a-Al$_{2}$O$_{3}$-coated a-InGaZnO$_{4}$, O vacancy with added S (charge +2; 1.6 Å into the amorphous InGaZnO4 from the interface; nearest its centre are S at 0.0 Å, O at 1.7 Å and Ga at 2.3 Å) in a stack
functional: PBEsol on HSE06 geometries
remark: atoms' shifts narrowly missed their lab check; one small model of the interface
initial-state O 1s BE shift due to the defect for the atom with the higher of 2 distinct values 3.2 Å from its center: 0.57 eV
initial-state O 1s XPS shift produced by the defect at a single atomic site 3.3 Å from its center: 0.72 eV
initial-state Ga 2p XPS shift produced by the defect at a single atomic site 3.4 Å from its center: 0.45 eV
initial-state Zn 2p XPS shift produced by the defect at a single atomic site 3.5 Å from its center: 0.43 eV

β-phase Ga$_{2}$O$_{3}$($\bar{2}$01) with an amorphous Al$_{2}$O$_{3}$ overlayer, Ga atom (bonded to 1 H at 1.75 Å and 3 O at 1.79 to 1.83 Å; bonded to the added H; 0.5 Å into the β-Ga2O3 from the interface) at an O vacancy with added 2 H (charge +2; 2.4 Å into the β-Ga2O3 from the interface) in a stack
functional: r2SCAN ΔSCF on HSE06 geometries
remark: atoms' shifts narrowly missed their lab check; one small model of the interface; the glass has partly ordered
E$_{B}$(Ga 2p, with defect) − E$_{B}$(Ga 2p, same atom without defect): 0.97 eV

TiSi (titanium monosilicide) (Pnma), (011) surface, FeB-type structure, axes b < c < a, 17.6 Å slab, relaxed in the 1×1 cell, cut between atomic planes 0.62 Å apart, with Si outermost on both sides, for the outermost Si atom
functional: r²SCAN
remark: r2SCAN probably overstates the clean faces' magnetism
z − z$_{bulk}$ (z along the outward surface normal): -0.04 Å
in-plane displacement from the bulk position: 0.15 Å
Bader charge: -0.94 e
d$_{min}$(Si-Si): 2.336 Å
atomic magnetic moment: 0.03 μ_B

the aqueous oxidation of the Si-Ge bond of SiH2(GeH3)-GeH3 (a cluster model of SiGe) by Cl2, 3 further explicit waters, etchant at 1 mol/L, one-step oxidation
functional: r2SCAN-D4/SMD//B3LYP-D4
remark: this method missed its lab check; the change with temperature is unreliable; ωB97M-V's barriers for Ge and SiGe are far above those from measured etch rates
base-10 logarithm of the per-bond Eyring rate in s⁻¹ at 80 °C and an etchant concentration of 1 mol L⁻¹: 1.3